Computed values

With N12, we obtain for the (11-20) surface plane of WNbTa2C4 in #160 (7.8 Å thick film) (remark: doubtful: it includes the strain energy of another functional's geometry) a surface energy of 3.33 J/m².
With PET-OMAD-S (machine-learned potential), we obtain for the (101) surface of HfTa4Nb5 in P4/mmm (6.4 Å film) a surface energy of 2.44 J/m².
Calculations on the (100) surface plane of Ag4AuPd in #12 (8.5 Å thick film) with r2SCAN yield a surface energy of 1.12 J/m².
Calculations on the (001) surface plane of Sn6Ni4Ca in #121 (4.7 Å thick film) with HSE06 (remark: doubtful: it includes the strain energy of another functional's geometry) yield a surface energy of 0.86 J/m².
With PBEsol, we obtain for the (010) surface of NiAgIn2 in Imm2 (6.5 Å film) (remark: doubtful: the cell's symmetry or starting geometry may have kept it from a lower structure) a surface energy of 1.02 J/m².
With r²SCAN+SOC, we obtain for the (100) surface plane of Y6BS5 in #12 (9.4 Å thick film) (remark: doubtful: it includes the strain energy of another functional's geometry) a surface energy of 1.34 J/m².
Calculations on the (100) surface plane of Ti2HfC in #65 (9.2 Å thick film) with PBEsol yield a surface energy of 2.05 J/m².
With PET-OMat-S (machine-learned potential), we obtain for the (10-10) surface of Nb2Ru in P-3m1 (15.6 Å film) a surface energy of 2.44 J/m².